Computed values

| crystal | space group | system | theory | remark | result |
|---|---|---|---|---|---|
| (110)-oriented cubic ZnMn surface | Pm-3m, no. 221 | 12.7 Å slab | DFT (PBE) | not the ground state; doubtful | spin polarisation near the Fermi level -52.65 % |
| (110)-oriented B2 FeCo surface | - | 9.9 Å slab | DFT-LDA | doubtful | spin polarisation near the Fermi level -55.68 % |
| CoCu3Al2 | R-3m | (11-20) surface, 5.8 Å film | DFT (PBE) | doubtful | spin polarisation near the Fermi level -51.62 % |
| orthorhombic Ni3Co3Fe2 | Pmmm, no. 47 | platinum on the cobalt site (next to 2 Co, 4 Fe and 6 Ni), Pt doping level: 16.7% | DFT (PBEsol) | - | spin polarisation near the Fermi level -41.89 %; net spin moment of the cell 22.84 μB; largest spin moment on one atom 2.741 μB |
| PdNi3 | P4/mmm | Ag substituting for Pd, 25% Ag | DFT-LDA | doubtful: the average over energy may be far from the value at the Fermi level itself, and can even change the other way | spin polarisation near the Fermi level -62.00 % |
| Cu | - | (110) slab, ~9 Å thick, outermost Cu replaced by Ni | DFT-LDA | - | spin polarisation near the Fermi level -40.31 %; largest spin moment on one atom 0.265 μB |
| pyrolusite (MnO2) | - | (001) facet, 4.3 Å slab | DFT (PBE) | not the ground state; doubtful | spin polarisation near the Fermi level 98.19 % |
| Fe2PtPd | Pmmm | (110) surface, 8.7 Å film | DFT (PBE) | doubtful | spin polarisation near the Fermi level -56.37 % |